Simulation summary

Task: estimate the harmonic transition-state theory on rev-vdW-DF2 result for the transfer of one hydrogen atom from SiH₃N(CH₃)₂* to the surface, leaving SiH₂N(CH₃)₂*, on NiSi(111) (Ni/Si-terminated, 2.6 preadsorbed PF₃/nm²) (1.16 nm² cell) (remark: this method missed its lab check on clean surfaces' barriers; the saddle has no imaginary mode on a rigid slab; the layer rearranges into a higher form than its reference, and a lower one may exist; may be too fast, as any rise to the separated fragments isn't counted).
Answer: log10 of the probability of reaction per impinging gas molecule at 300 °C, provided the layer does not block it -0.4

Q: What does r2SCAN with half a core hole give for an O atom (neighbours In at 2.10 Å (which has 5 O), In at 2.11 Å (3 O), In at 2.29 Å (6 O); 2.41 Å from the defect) at an O vacancy (charge 0; the missing O was bonded to 4 In; nearest metals In at 1.7 Å, In at 2.4 Å, In at 2.5 Å, In at 2.8 Å and Zn at 3.7 Å) in amorphous indium zinc oxide with an atomic In:Zn ratio of 2:1 (1 eV broadening, energy scale calibrated to ZnO's measured peak) (remark: not checked against measurements; a learned potential made the glass; includes a lasting rearrangement of the glass)?
A: The σ_peak (O K-edge absorption, 1st of 4 peaks) is 0.42 Mb, the cross section at the 2nd of 4 maxima in the O K-edge NEXAFS is 0.83 Mb, the maximum cross-section of the 3rd of 4 peaks in the O K-edge absorption spectrum is 0.86 Mb and the peak absorption cross section σ_peak at the oxygen K edge (4th peak out of 4) is 0.43 Mb.

Q: What does PBEsol give for orthorhombic PtYGe₂ in Immm, #71 (r2SCAN structure, axes a < b < c)?
A: The ⟨v_F⟩ is 5.66 ×10⁵ m/s.

Task: estimate the PBEsol result for Zn solute substituting for Ta at the edge dislocation with Burgers vector 1/2⟨111⟩ in cubic Ta in Im3̄m, #229 (Burgers vector 1/2⟨111⟩, line along ⟨112⟩, glide plane (110), one defect per 8.0 Å of line) (remark: the same calculation in r2SCAN missed its lab check).
Answer: binding energy to the dislocation (positive = attractive) 0.61 eV

Q: What does r2SCAN on HSE06 geometries give for vanadium (V, which isn't a vacancy) on Si's site next to interstitial H in 4H-SiC in P63mc (4H polytype, charge 0, spin 1, on the quasi-cubic site of Si, about Cs symmetry, nucleus: Si with 4 C at 1.84 to 1.93 Å, 2.73 Å from the atom with the most spin, mean of 2 alike) (remark: the isotropic part lacks core polarization)?
A: The isotropic hyperfine interaction with the ²⁹Si nucleus is -19.7 MHz and the ²⁹Si anisotropic hyperfine parameter b (with A∥ = a + 2b) is -0.90 MHz.

Q: What does harmonic transition-state theory on r2SCAN+rVV10//rev-vdW-DF2 give for the reaction CHCCHCHCCH2C* → CHCCHCHC* + CH2C* on Ir(100) (remark: the same calculation in rev-vdW-DF2 missed its lab check on barriers)?
A: The log10(k_f/s⁻¹) at 200 °C is 1.4, the log10(k_f/s⁻¹) at 300 °C is 3.6, the log10(k_f/s⁻¹) at 400 °C is 5.2 and the log₁₀(k_−1/s⁻¹), reverse step, per site with θ = 1 for each reacting adsorbate, T = 300 °C is 3.4.

Q: What does PBEsol on r2SCAN geometries give for an Rh atom occupying an Zr site in amorphous ZrB₂ (mean over sites) (remark: not checked against measurements; a learned potential made the glass; some hops differ from the host atom's; sites were chosen for an easy hop of the host's atom)?
A: The E_b(solute–V_Zr), neighbouring pair, positive for attraction is 0.09 eV and the difference in vacancy-mediated diffusion activation energy from Zr self-diffusion, taken as barrier difference less vacancy binding energy is 0.24 eV.

Q: What does PBEsol give for the tin impurity atom on the (110) facet of cubic W in Im3̄m, #229 (unreconstructed, with the step along [1-11], on the vicinal (5 4 -1) surface with terraces 11.6 Å wide, one Sn per 8.2 Å of step, relative to Sn in place of a top-layer W atom in the terrace's middle) (remark: not checked against measurements; the guest largely left this site as it relaxed)?
A: The substitutional site energy at a surface-layer W position at the step bottom is 1.46 eV.

Task: estimate the PBEsol on HSE06 geometries result for N replacing O paired with Y replacing Ge in quartz-type GeO₂ (charge +1, spin 1/2, about C1 symmetry, nucleus: Ge with 4 O at 1.70 to 1.84 Å, 2.73 Å from the atom with the most spin) (remark: a lower, rearranged state exists).
Answer: nuclear quadrupole coupling constant C_Q of ⁷³Ge -33.5 MHz and N↑ − N↓ in the atom's Voronoi cell 0.003 electrons

Task: estimate the HSE06 on r2SCAN geometries result for an O atom (bonded to 3 In; 2.85 Å from the defect) at an O vacancy holding one H (charge +1; as H on metal; the missing O was bonded to 2 In and 2 Zn; nearest metals Zn at 1.7 Å, In at 2.0 Å, In at 2.6 Å, Zn at 2.8 Å and Zn at 3.0 Å) in amorphous indium gallium zinc oxide with an atomic ratio of In:Ga:Zn = 5:1:6 (remark: such values missed their lab check; a learned potential made the glass).
Answer: nuclear quadrupole coupling constant C_Q of ¹⁷O 4.90 MHz

Task: estimate the HSE06 result for Ba replacing Hf paired with a Cu interstitial in baddeleyite-type HfO₂ (charge 0, spin 1/2, about C1 symmetry, nucleus: O with 1 Cu at 1.93 Å and 3 Hf at 2.11 to 2.22 Å, 1.93 Å from the atom with the most spin).
Answer: Fermi contact hyperfine coupling a_iso of ¹⁷O -40.6 MHz, axial component of the ¹⁷O hyperfine tensor, (A∥ − A_iso)/2 -16.7 MHz, e²qQ/h for ¹⁷O -3.18 MHz, quadrupolar asymmetry parameter η_Q 0.87, N↑ − N↓ in the atom's Voronoi cell 0.092 electrons and spin-up minus spin-down s occupation in the atom's PAW sphere 0.005 electrons

Q: What does HSE06 give for an O atom (bonded to 2 Si at 1.59 Å with an angle of 145°; 4.7 Å from the defect's centre; 5.8 Å into the amorphous SiO2 from the other interface) at an O vacancy (charge 0; 3.0 Å into the amorphous SiO2 from the interface) in a stack of orthorhombic Hf₀.₅Zr₀.₅O₂(100)/amorphous SiO₂ stack (remark: one small model of the interface; the alloy is an ordered stand-in)?
A: The ground-state O partial charge from intrinsic atomic orbitals is -0.93 e.

Q: What does PBEsol on r2SCAN geometries give for Cd impurity in hexagonal TaSi₂ in P6₂22, #180 (rich limits set by the pure elements or spontaneous vacancies, ignoring other compounds) (remark: not checked against measurements)?
A: The activation energy for interstitial diffusion at equilibrium under Ta-rich conditions, referenced to the most stable site is 5.97 eV and the activation energy for interstitial diffusion at equilibrium under Si-rich conditions, referenced to the most stable site is 5.10 eV.

Task: estimate the LAK on r2SCAN geometries result for an O atom (bonded to 2 In and 2 Zn; 2.53 Å from the defect) at an O vacancy (charge +2; the missing O was bonded to 4 Zn; nearest metals Zn at 1.9 Å, Zn at 2.2 Å, Zn at 2.5 Å, Zn at 2.5 Å and Zn at 3.3 Å) in amorphous indium zinc oxide with an atomic In:Zn ratio of 1:5 (remark: such values missed their lab check; a learned potential made the glass; the sign means little, as η is near 1).
Answer: nuclear quadrupole coupling constant C_Q of ¹⁷O 1.67 MHz

Q: What does HSE06 give for an O vacancy near the interface of orthorhombic Hf0.5Zr0.5O2(100) on amorphous Al2O3 (5.9 Å into the orthorhombic Hf0.5Zr0.5O2 from interface 1, at a site bonded to 1 Hf + 2 Zr) (remark: one site in one model; the defect moves or rebonds away from this site; this method missed its lab check; includes rebonding)?
A: The ΔQ = (Σ m_i ΔR_i²)^½ between charge states +2 and 0 is 13.8 amu^½ Å.

Task: estimate the HSE06 result for Al replacing Zr paired with La replacing Hf in ZrHfO₄ in Pc, #7 (polar orthorhombic phase, Hf and Zr in alternate (001) planes, charge -1, spin 1/2, about C1 symmetry, nucleus: Zr with 7 O at 2.02 to 2.36 Å, 3.66 Å from the atom with the most spin) (remark: this charge is never the stable one).
Answer: ⁹¹Zr quadrupole coupling constant C_Q -28.5 MHz, quadrupolar asymmetry parameter η_Q 0.48, N↑ − N↓ in the atom's Voronoi cell -0.001 electrons and d-orbital spin population in the atom's PAW sphere -0.002 electrons

Task: estimate the TASK on r2SCAN+rVV10 geometries result for a ferroelectric Pca2_1 Hf₀.₅Zr₀.₅O₂(001) film sandwiched between Ti-terminated TiN(111) electrodes under short-circuit conditions (8 cation planes thick, ordered alloy, rock-salt TiN strained to fit the film, abrupt single-domain model, polarization counted from cubic fluorite, with Pt in place of the metal of the electrode's first plane at its top interface, at the top electrode) (remark: the same calculation in r2SCAN+rVV10 missed its lab check; an electrode reconstructed; includes any change in the interface's bonding).
Answer: ΔΦ_B for electrons (P away from electrode − P toward electrode) -0.28 eV

Q: What does HSE06-D3(BJ)//r2SCAN+rVV10 give for the ligand transfer Cl* + HI → I* + HCl, which hands I to a top La atom (originally bonded to 8 Cl) on LaCl₃ surface with (101̄0) orientation (1.96 nm² cell) (remark: not checked against measurements)?
A: The adsorption energy of the reactant in the initial state, negative when bound is -0.53 eV, the overall reaction energy, separated reactants to separated products is -0.03 eV, the reaction energy before product desorption, relative to the separated reactants is -0.39 eV, the ΔE_des of the gaseous product is 0.36 eV and the energy of the separated products relative to the separated reactants, in the most stable surface configuration found is -0.18 eV.

Q: What does r2SCAN+rVV10 give for the band of the bend of RhH bonded to 9 Rh and Si (mixed with the Si-Cl stretch of Cl bonded to Rh and Si; one mode per cell) at the reacting site before the step SiH2Cl* → SiH2* + Cl* (earlier: SiH2Cl2 dissociates at its bond to Cl) on bare Rh(111) (1.0 nm² cell) (remark: not checked against measurements)?
A: The infrared intensity I_⊥ (per cell, field perpendicular to the surface plane) is 0.2 km/mol.

Task: estimate the r2SCAN result for a Si vacancy with N in place of C beside it near the interface of SiO2 on the polar faces of 4H-SiC (3.2 Å into the 4H-SiC from interface 1, the Si face, (0001), of 4H-SiC against SiO2) (remark: one site in one model; one charge is only metastable; the defect moves or rebonds away from this site; includes a wider rearrangement of the stack; its rebonding leaves an atom further out short of a bond; a broken-symmetry spin state; the same calculation in HSE06 missed its lab check).
Answer: +1/0 CTL referenced to the 4H-SiC VBM -0.62 eV

Q: What does rev-vdW-DF2 give for bond scission in SiH₃Br* yielding SiH₂Br* + H* on Si-terminated HfSi(210) (axes chosen so that b < c < a) (remark: not checked against measurements)?
A: The reaction energy for separately adsorbed reactants and products is 0.03 eV.

Task: estimate the LAK ΔSCF on r2SCAN geometries result for an O atom (neighbours Zn at 1.96 Å (which has 4 O), Zn at 1.96 Å (4 O), Zn at 1.98 Å (4 O), In at 2.14 Å (6 O); 2.92 Å from the defect) at an O vacancy holding one H (charge -1; as H on metal; the missing O was bonded to 2 In and 2 Zn; nearest metals Zn at 1.7 Å, Zn at 1.9 Å, In at 2.4 Å, Zn at 2.5 Å and Ga at 3.2 Å) in amorphous indium gallium zinc oxide with an atomic ratio of In:Ga:Zn = 3:1:1 (remark: not checked against measurements; a learned potential made the glass; it may ionize in a larger cell; metals trap two of the electrons, and in HSE06 such forms are almost never as stable as charge +1; includes a lasting rearrangement of the glass; without the cell's charged background, about 0.2 eV higher per unit of positive charge).
Answer: O 1s BE shift vs. mean O BE of the defect-free film 0.39 eV

Q: What does PBEsol give for Mn-for-Ru substitution at the Σ7 (321)[1̄11] STGB of CsCl-type RuAl (one solute atom per 1.00 nm²) (remark: not checked against measurements)?
A: The free-surface minus interface segregation energy per solute atom (Rice-Wang, negative = embrittling), with the most stable site on either fracture surface is -0.39 eV.

Q: What does ωB97M-V/SMD//B3LYP-D4 with 12 explicit outer waters plus a DLPNO-CCSD(T) correction found without them give for the substitution step from [WO₂(HPO₄)(OH)(H₂O)₂]⁻ to [WO₂(H₂PO₄)₂(OH)(H₂O)]⁻ in water (H₃PO₄ consumed, H₂O released) (ligand, in any protonation state: phosphate) (remark: not checked against measurements, and ωB97M-V/SMD's mean absolute error on binding constants is 2.5 log units)?
A: The decimal logarithm of the equilibrium constant K at 25 °C is -1.4.

Task: estimate the rev-vdW-DF2 result for an ordered monolayer of the amine C8H19N (R-NH2 → RNH2*, R = octyl) on clean Ti(0001) (4.49 molecules per nm², 1 per cell) (remark: r2SCAN+rVV10's magnetism here may be an artefact; without spin, though the layer may be magnetic).
Answer: N_gauche in the tails 0 per cell, ⟨N_bonds⟩ (molecule–surface) 1 per molecule and bond length between the molecule's anchoring N atom and the substrate Ti 2.24 Å

Task: estimate the r2SCAN result for a W atom (bonded to 1 H at 1.81 Å and 8 W at 2.64 to 3.33 Å; bonded to the added H; in the electrode's outer plane that the polarization points away from) at interstitial H (1.5 Å into the orthorhombic Hf0.5Zr0.5O2 from the electrode's outer plane that the polarization points away from) in a stack of o-phase Hf₀.₅Zr₀.₅O₂ with W(001) top and bottom electrodes (remark: one small model of the interface).
Answer: Bader partial charge q of tungsten (ground state) -0.02 e

Q: What does G0W0@ωB97X-D3(BJ)//ωB97X-D3(BJ) give for gaseous GeH(vinyl) (name: hydrido(vinyl)germanium)?
A: The BE of occupied level 7 (levels counted from the highest, degeneracies grouped) is 19.3 eV.

Q: What does r2SCAN+rVV10//rev-vdW-DF2 give for the reaction (Cp)* → CHCHCHCHCH* on Si-terminated Mo5Si3(110) (remark: the same calculation in rev-vdW-DF2 missed its lab check)?
A: The E_a from the adsorbed reactant is 0.67 eV.

Q: What does rev-vdW-DF2 give for CH₂/NbSi₂(101̄2) (Si termination, CH₃ precoverage 7.8 nm⁻²) (1.53 nm² cell) (remark: this method missed its lab check on clean surfaces; the surface itself rearranges; an adsorbed state may be short-lived; may include a further rebuilding of the surface)?
A: The energy of formation from CH₄(g) and H₂(g) is 1.17 eV and the change in adsorption energy relative to the clean surface (positive = weaker binding) is 0.73 eV.

Q: What does ωB97X-D3(BJ) give for gaseous YCl3(py)⁺ (doublet, cation of: trichloro(pyridine)yttrium)?
A: The maximum Hirshfeld net spin (α − β) at any one chlorine centre is 0.50 and the Hirshfeld spin population of the py ligand is 0.00.

Task: estimate the RPBE//r2SCAN+rVV10 result for the reaction H2Se(g) → SeH* + H* (dissociative adsorption; SeH goes to the Ga atom and H to the As atom) at two bonded surface atoms (bare Ga and bare As) on unpassivated clean GaAs(110) surface (1.35 nm² cell) (remark: not checked against measurements).
Answer: ΔE_ads before reaction (negative if bound) -0.24 eV and reaction energy relative to the separated reactants -0.47 eV

Q: What does HSE06 give for Y replacing In in InN (neutral)?
A: The Y-N bond length (3 nearest N atoms) is 2.22 Å, the stretching force constant between yttrium and each of its 3 nearest nitrogen atoms is 7.9 eV/Å², the Y–N distance (4th nearest N atom) is 2.24 Å and the k_stretch(Y–N) for the 4th nearest N is 7.0 eV/Å².